First-principles data

SrB$_2$S$_4$ in R3c, rhombohedral by r2SCAN → mass density 2.52 g/cc, E$_{hull}$ (compound itself excluded from the hull) 17 meV per atom, cohesive energy 4.80 eV per atom
PdMgLu in P-62m, hexagonal by r2SCAN → mass density 8.23 g/cc, E$_{hull}$ (compound itself excluded from the hull) -12 meV per atom, cohesive energy 4.06 eV per atom, electronic DOS g(E$_F$) 0.65 per eV per atom
ScBiO$_4$ in P2/c, monoclinic by r2SCAN → mass density 6.97 g/cc, E$_{hull}$ (compound itself excluded from the hull) 23 meV per atom, cohesive energy 5.08 eV per atom
Pb2InCl5 in I4/mcm by r²SCAN+rVV10 → mass density 5.45 g/cc, E$_{hull}$ (compound itself excluded from the hull) 20 meV per atom, cohesive energy 3.26 eV per atom
Cu$_2$CaSi$_2$ in I4/mmm, tetragonal by r²SCAN+rVV10 → mass density 4.66 g/cc, E$_{hull}$ (compound itself excluded from the hull) -35 meV per atom, cohesive energy 4.46 eV per atom, electronic DOS g(E$_F$) 0.29 per eV per atom
Al$_2$BP$_3$O$_{12}$ in P1, triclinic by r2SCAN → mass density 2.45 g/cc, cohesive energy 5.92 eV per atom
GaRbCl$_4$ in Pnma, orthorhombic by r²SCAN+rVV10 → mass density 2.79 g/cc, E$_{hull}$ (compound itself excluded from the hull) -129 meV per atom, cohesive energy 3.32 eV per atom
Ga$_2$CaGe$_2$O$_8$ in P2$_1$/c, monoclinic by r2SCAN → mass density 4.15 g/cc, E$_{hull}$ (compound itself excluded from the hull) 39 meV per atom, cohesive energy 5.12 eV per atom
hexagonal tungsten bronze W$_3$KO$_9$ in P6/mmm, hexagonal by r2SCAN → mass density 6.78 g/cc, E$_{hull}$ (compound itself excluded from the hull) 8 meV per atom, cohesive energy 6.23 eV per atom, electronic DOS g(E$_F$) 0.11 per eV per atom
CaRb$_2$Cl$_4$ in I4/mmm, tetragonal by r²SCAN+rVV10 → mass density 2.57 g/cc, E$_{hull}$ (compound itself excluded from the hull) 25 meV per atom, cohesive energy 3.82 eV per atom
Na$_5$C$_2$N$_7$ in I4/mmm, tetragonal by r2SCAN → mass density 2.15 g/cc, E$_{hull}$ (compound itself excluded from the hull) -3 meV per atom, cohesive energy 4.32 eV per atom
Pd3In in Pm-3m by r2SCAN → mass density 11.27 g/cc, E$_{hull}$ (compound itself excluded from the hull) 30 meV per atom, cohesive energy 4.15 eV per atom, electronic DOS g(E$_F$) 0.75 per eV per atom